optB86b-vdW gives BeHg3S2Te2 in #160 (remark: doubtful: it includes the strain energy of another functional's geometry) an E_f of -0.21 eV/atom. SevenNet-l3i5 (machine-learned potential) predicts that Pd2GaAl2 in #164 has an E_f of -0.70 eV/atom. PET-OMAD-S (machine-learned potential) gives Rb2LiIrI4Br2 in #12 an E_f of -1.09 eV/atom. PBEsol+SOC predicts that ThOsH6 in #166 has an E_f of -0.45 eV/atom.